Simulation summary

According to ωB97M-V//ωB97X-D3(BJ), the gas-phase insertion reaction of SiF₂ with InF₃ giving In(SiF₃)F₂ has an enthalpy of reaction at 298 K of -268.2 kJ mol⁻¹, a reaction Gibbs energy Δ_rG at 100 °C and 1 bar of -208.5 kJ mol⁻¹, a reaction Gibbs energy Δ_rG at 200 °C and 1 bar of -191.8 kJ mol⁻¹, a reaction Gibbs energy Δ_rG at 300 °C and 1 bar of -175.1 kJ mol⁻¹ and a reaction Gibbs energy Δ_rG at 400 °C and 1 bar of -158.5 kJ mol⁻¹.
According to CCSD(T)//ωB97X-D3(BJ), the protonolysis reaction SiCl₃F(g) + HF(g) → SiCl₂F₂(g) + HCl(g) has an enthalpy of reaction at 298 K of -57.4 kJ mol⁻¹.
At the r2SCAN-D4//ωB97X-D3(BJ) level, the gas-phase protolysis Pt(CH3)3Cp + HI → Pt(CH3)3I + CpH (remark: the same calculation in ωB97M-V missed its lab check on transition metals' reaction enthalpies) shows an enthalpy of reaction at 298 K of 0.9 kJ mol⁻¹.
According to ωB97M-V//ωB97X-D3(BJ), the gas-phase protolysis Rh(MeCp)(chd) + HBr → Rh(chd)Br + MeCpH (MeCpH: 1-methylcyclopentadiene, chd: 1,3-cyclohexadiene) (remark: this method missed its lab check on transition metals' reaction enthalpies) has an enthalpy of reaction at 298 K of 71.8 kJ mol⁻¹, a reaction Gibbs energy Δ_rG at 100 °C and 1 bar of 53.4 kJ mol⁻¹, a reaction Gibbs energy Δ_rG at 200 °C and 1 bar of 48.8 kJ mol⁻¹, a reaction Gibbs energy Δ_rG at 300 °C and 1 bar of 44.5 kJ mol⁻¹ and a reaction Gibbs energy Δ_rG at 400 °C and 1 bar of 40.3 kJ mol⁻¹.
According to PBE0-D3(BJ)//ωB97X-D3(BJ), the gas-phase reaction EtCpRh(CO)2 + CH₃CH₂OH → Rh(CH₃CH₂O)(CO)₂ + EtCpH (EtCpH: 1-ethylcyclopentadiene) (remark: the same calculation in ωB97M-V missed its lab check on transition metals' reaction enthalpies) has an enthalpy of reaction at 298 K of 150.2 kJ mol⁻¹.
At the CCSD(T)//ωB97X-D3(BJ) level, the protolysis MoO₂F₂ + (CH₃)₃CNH₂ → MoO₂((CH₃)₃CNH)F + HF (gas phase) (remark: the same calculation in ωB97M-V missed its lab check on transition metals' reaction enthalpies) shows an enthalpy of reaction at 298 K of 8.1 kJ mol⁻¹.
According to r2SCAN-D4//ωB97X-D3(BJ), the gas-phase ligand exchange RuF5 + Al(C2H5)3 → Ru(C2H5)F4 + Al(C2H5)2F (remark: not checked against measurements) has an enthalpy of reaction at 298 K of -307.3 kJ mol⁻¹.
According to PW6B95-D3(BJ)//ωB97X-D3(BJ), the silyl-transfer reaction IrCl(CO)₃ + SiHCl₃ → Ir(SiCl₃)(CO)₃ + HCl in the gas phase (remark: not checked against measurements) has an enthalpy of reaction at 298 K of 16.6 kJ mol⁻¹.